amorphous HfO₂ surface bearing 6.7 OH groups per nm², reaction O-H* + Hf(OiPr)4 → O-Hf(OiPr)3* + iPrOH (Hf(OiPr)4 = tetraisopropoxohafnium), 2.39 nm² cell, gas at 10 Pa | transition-state theory on r2SCAN+rVV10 (remark: not checked against measurements; one patch of a glass that a learned potential made) | Arrhenius activation energy for desorption of the gaseous product at 250 °C: 0.76 eV | log₁₀ of the Arrhenius prefactor for desorption of the gaseous reaction product, in s⁻¹, at 250 °C: 17.4 | log10 k in s⁻¹ for the product desorption step at 250 °C: 10.1